- SrPbHf₂O₆ [Amm2, #38], Se_O center (site 4 of 4), site fraction 1/18: r2SCAN meta-GGA substitution energy 4.49 eV
- Y12Ni6Sn [Im-3], Pt substituting for Ni, 1 in 12: DFT (PBEsol) substitution energy -1.51 eV
- Ga₃SeS₂, two-dimensional crystal: HSE12s (remark: doubtful) electron affinity χ 3.29 eV
- Ir₂In₅, (001)-oriented film, ≈11 Å thick, In → Ga substitution at the outermost In sites: DFT (PBEsol) work function φ 4.29 eV